According to r2SCAN+rVV10, the reaction C3H9OSi* + H2 → C3H10OSi + H* at a full inhibitor layer of (dimethylamino)trimethylsilane (bound by SiMe3(NMe2) + H* → SiC3H9* + C2H7N; 2.7 per nm²) on amorphous Al2O3 with 7.2 OH per nm² (1.11 nm² cell) (remark: one patch of a glass that a learned potential made; the slab has a lower form) has a length of the new H-Al bond in the product of 1.60 Å.